DFT results

Compound  Space group  Functional  Superconducting critical temperature Tc (isotropic Migdal–Eliashberg, r2SCAN) [K]
Sc2Mg3Ti2B12N  No. 160  isotropic Eliashberg theory in r2SCAN  1.5
Nb6GaAs  Pm-3  isotropic Eliashberg theory in r2SCAN  23.5
Na3C4S  No. 71  isotropic Eliashberg theory in r2SCAN  7.6
LaBi2  No. 58  isotropic Eliashberg theory in r2SCAN  0.4
In3S4  P3m1  isotropic Eliashberg theory in r2SCAN  0.5
Ti4SiN3  No. 166  isotropic Eliashberg theory in r2SCAN  4.4
SrGaSn  No. 187  isotropic Eliashberg theory in r2SCAN  0.4
Pd3Se4  C2/m  isotropic Eliashberg theory in r2SCAN  0.7